{"compound": "RuCl4 on Zn-precovered Ru(0001) (15.7 Zn/nm²)", "system": "A = 1.02 nm²", "method": "optB88-vdW//rev-vdW-DF2", "remark": "the same calculation in rev-vdW-DF2 missed its lab check on clean surfaces", "binding energy to the surface (negative if bound) [eV]": -3.83}
{"compound": "monoclinic HfO2", "space_group": "P21/c", "system": "Nb on Hf's site next to Si on Hf's site, charge 0, spin 1/2, about C1 symmetry, nucleus: Si with 4 O at 1.64 to 1.72 Å, part of the defect, 3.81 Å from the atom with the most spin", "method": "r2SCAN on HSE06 geometries", "spin density integrated over the atom's Voronoi cell [electrons]": 0.001}
{"compound": "(0001)-oriented β-Si3N4 covered by NH2 and NH species at respective areal densities of 6.0 and 6.0 per nm²", "system": "etch step (*N)2SnF2 + HF(g) + H2O(g) → (*N)SnF3···*NH + H2O(g) (HF adding across the Sn-N back bond, with H2O as the proton's relay; once the site has reacted with 1 HF; Sn in place of the reacting Si atom; the site also has a dative bond to *NH2), in-plane cell area of 1.50 nm²", "method": "transition-state theory on rev-vdW-DF2//r2SCAN+rVV10", "remark": "r2SCAN+rVV10 missed its lab check on barriers; a proton is already shared or passed in the adsorbed state", "log10 of the rate constant in s⁻¹ for reaction from the adsorbed state at 25 °C": 0.2, "log10 of the rate constant in s⁻¹ for reaction from the adsorbed state at 250 °C": 5.0, "log10 of the rate constant in s⁻¹ for reaction from the adsorbed state at 600 °C": 7.5}
{"compound": "α-cristobalite SiO2(101) slab bearing 4.9 single silanols (≡Si-OH) per square nanometer of surface", "system": "band of the umbrella of CH3 bonded to C (6 modes per cell) at the reacting site after the step O-H* + Hf(OiPr)4 → O-Hf(OiPr)3* + iPrOH, simulation cell of 1.6 nm²", "method": "r2SCAN+rVV10", "remark": "such values missed their lab check in r2SCAN+rVV10; the product may have lower forms", "lowest harmonic normal-mode frequency within the band [cm^-1]": 1378, "highest harmonic frequency in the band [cm^-1]": 1398}
{"compound": "Al3Ni2", "space_group": "No. 164", "system": "La diffusing by the vacancy mechanism, substitutional on the Ni site, paired with V_Ni", "method": "optB86b-vdW on r2SCAN geometries", "remark": "not checked against measurements; an upper bound; activation energies built on it missed their lab check", "activation energy for migration within the (001) plane [eV]": 2.96, "upper-bound activation energy for migration in three dimensions [eV]": 3.46}
{"compound": "clean Ir(111) surface", "system": "loss peak (mostly the antisymmetric C-H stretch of CH3 bonded to C) in the infrared difference spectrum (after less before, reacting groups only, field normal to the surface, 20 cm-1 line width) of the step ZnEt* → Zn* + Et* (earlier: ZnEt2 dissociates at its bond to Et), simulation cell of 1.0 nm²", "method": "r2SCAN+rVV10", "remark": "such values missed their lab check in r2SCAN+rVV10; noisy force constants; the product may have lower forms", "harm. freq. [cm^-1]": 3045}
{"compound": "initially clean buckled-dimer Si(100)-p(2×2) with 13.5 F atoms added per nm²", "system": "one impact of a neutral 35 eV Ar atom, normal incidence, impact parameter 0.72 Å to F (1.0 Å above the top) and 1.81 Å to Si (0.2 Å below the top), slab at 0 K", "method": "RPBE on r2SCAN geometries", "remark": "not checked against measurements; one trajectory, not a mean", "lasting change in total energy on going from the undisturbed target and free incident particle to the relaxed target plus any departed particles at rest [eV]": 4.59}
{"compound": "amorphous form of InGaZnO4", "system": "O atom (neighbours In at 2.06 Å (which has 4 O), In at 2.07 Å (4 O), In at 2.17 Å (6 O); 2.48 Å from the defect) at an O vacancy (charge +2; the missing O was bonded to 3 In; nearest metals In at 2.1 Å, In at 2.2 Å, In at 2.4 Å, Ga at 3.2 Å and In at 3.3 Å)", "method": "DFT-r2SCAN", "remark": "such values missed their lab check; a learned potential made the glass", "nuclear quadrupole coupling constant C_Q of ¹⁷O [MHz]": 6.86, "quadrupolar asymmetry parameter ηQ": 0.21}
{"compound": "loss of one F atom from adsorbed MoF6 to the Mo(110) surface, leaving MoF5* and F*, at a CO precoverage of 10.7 per nm²", "system": "A = 1.12 nm²", "method": "harmonic transition-state theory on RPBE//rev-vdW-DF2", "remark": "any barrier to entering the layer is left out; may be too fast, as any rise to the separated fragments isn't counted", "base-10 logarithm of the reaction probability per incident gas molecule at 300 °C, if not blocked by the layer": -25.9}
{"compound": "amorphous In-Ga oxide (In:Ga = 3:1)", "system": "In atom (bonded to 5 O at 2.06 to 2.23 Å), defect-free, quenched sample 6", "method": "DFT-r2SCAN", "remark": "such values missed their lab check, which had only other elements; a learned potential made the glass", "¹¹⁵In C_Q [MHz]": -246, "quadrupolar asymmetry parameter ηQ": 0.77}
{"compound": "the reactant complex of the gas-phase reaction Al(CH3CH(CH3)O)(CH3)2 + Si(OH)3(Si(OH)3) → Al(CH3CH(CH3)O)(Si(OH)3)(CH3) + Si(OH)3(CH3)", "system": "singlet; second reactant: a molecular model of an oxygen vacancy, which is an Si-Si bond; surface modeled: silica", "method": "ωB97X-D3(BJ)", "length of the Al–C bond that is cleaved in the reaction [Å]": 1.96, "Al–C Mayer BO (bond cleaved in the reaction)": 1.12, "length of the Si-Si bond cleaved in the reaction [Å]": 2.32, "Mayer bond order of the silicon–silicon bond that breaks during the reaction": 0.88, "Al–Si distance (bond formed in the reaction) [Å]": 3.23, "Mayer bond order of the new Al–Si bond made by the reaction": 0.03}
{"compound": "clean (10-10)-oriented GaN surface", "system": "reaction Ga(CH3)3(g) → Ga(CH3)2* + CH3* (dissociative adsorption; Ga(CH3)2 goes to the N atom and CH3 to the Ga atom) at two top atoms that face each other across a trough (bare Ga and bare N), surface supercell of 1.32 nm²", "method": "r2SCAN+rVV10", "remark": "not checked against measurements", "adsorption energy before reaction (negative if bound) [eV]": -1.67, "ΔE_rxn from the separated reactants to the product [eV]": -2.01}
{"compound": "bare (101) surface of anatase TiO2", "system": "surface Ti atom (bonded to 5 O, and to O of the adsorbate; 0.7 Å below the adsorbate-free surface's top heavy atom) beside intact adsorbed EtCOOH, surface coverage 0.86 nm⁻²", "method": "r2SCAN+rVV10", "smallest bonded Ti–O distance [Å]": 1.82, "longest Ti–O bond length [Å]": 2.09, "r(Ti_surf–O_ads) [Å]": 2.09}
{"compound": "β-Ga2O3", "space_group": "No. 12", "system": "Cl(O)-Li(Ga), charge +1, spin 1, on the Ga site with 4 O at a mean 1.84 Å and the O site with 3 Ga at a mean 1.91 Å, about Cs symmetry, nucleus: Ga with 4 O at 1.82 to 1.89 Å, 1.89 Å from the atom with the most spin, mean of 2 alike", "method": "r2SCAN on HSE06 geometries", "remark": "the isotropic part lacks core polarization; in a test radical the isotropic part was over 25% off the all-electron value", "gallium-69 contact hyperfine constant [MHz]": -37.2, "⁶⁹Ga anisotropic hyperfine parameter b (A∥ = a + 2b) [MHz]": 0.70}
{"compound": "Ge(OH)3–OGe(OH)3 + H2O (aqueous Ge–O cleavage, GeO2 cluster model)", "system": "associative reaction in pure water with 4 more waters included explicitly", "method": "ωB97M-V/SMD//B3LYP-D4", "remark": "this method missed its lab check", "Gibbs energy change ΔG for forming the prereaction complex from the separated reactants at 25 °C [kJ/mol]": 7.5, "G_rel of the 1st intermediate (adduct, T = 25 °C, referenced to separated reactants) [kJ/mol]": 23.1, "Gibbs energy ΔG of the 2nd intermediate (addition complex) relative to the infinitely separated reactants at 25 °C [kJ/mol]": 51.6, "Gibbs energy ΔG at 25 °C of the third intermediate (an adduct) referenced to infinitely separated reactants [kJ/mol]": 31.9, "ΔG(separated reactants → product complex) at 25 °C [kJ/mol]": 10.8}
{"compound": "cyclo[CH2CH2CH2CH2CH2CH2] adsorbed on Rh(100)", "method": "optB88-vdW//rev-vdW-DF2", "remark": "the same calculation in rev-vdW-DF2 missed its lab check", "binding energy to the surface (negative if bound) [eV]": -0.84, "energy of formation from CH4(g) and H2(g) [eV]": 2.99}
{"compound": "bare α-Al2O3(0001)", "system": "Cl atom (in Cl2Si; bonded to Si, and to Al of the surface; Cl-Si 2.17 Å, Cl-surface Al 2.39 Å) of the adsorbed product of the step SiCl3* → SiCl2* + Cl* (earlier: Si2Cl6 dissociates at its bond to SiCl3; SiCl3 = trichlorosilyl), coverage 0.73 per nm²", "method": "r2SCAN ΔSCF on r2SCAN+rVV10 geometries", "remark": "not checked against measurements; the product may have lower forms", "Cl 2p3/2 BE shift (reference: Cl attached to Si in Si2Cl6 vapor) [eV]": -0.50, "Cl 2p3/2 BE shift, initial-state part (reference: Cl bonded to Si in gas-phase Si2Cl6) [eV]": 0.65, "final-state relaxation contribution to the Cl 2p3/2 chemical shift from chlorine bonded to silicon in the free Si2Cl6 molecule [eV]": -1.15}
{"compound": "C-terminated (000-1) surface of 4H-SiC with one hydrogen atom adsorbed on each terminal C", "system": "surface C atom (bonded to H and 2 Si, and to O of the adsorbate; 0.3 Å above the adsorbate-free surface's top heavy atom) beside adsorbed atomic O, surface coverage 1.02 nm⁻²", "method": "r2SCAN on r2SCAN+rVV10 geometries", "remark": "at best metastable, as a reacted form is lower; a bond of the surface opens", "net Bader charge of the carbon atom in the ground state [e]": -0.81, "atoms-in-molecules (AIM) charge on C with the core vacancy present and its charge counted [e]": -1.12}